## the reaction Ti(C6H6)2* → Ti(C6H6)* + C6H6* on Si-terminated C54-TiSi2(111) precovered with 3.9 N(CH3)2 per nm², 1.82 nm² cell
optB88-vdW//rev-vdW-DF2 results
remark: the same calculation in rev-vdW-DF2 missed its lab check on clean surfaces' barriers; the barrier may be too high, as the path starts above the reactants' lowest state; the layer rearranges into a higher form than its reference, and a lower one may exist; the search may have missed a lower arrangement of the layer; DFT didn't follow the whole path; it binds differently on the clean surface; the clean surface's value is doubtful
ΔE_TS relative to the clean surface (gas-phase reference for both): 1.62 eV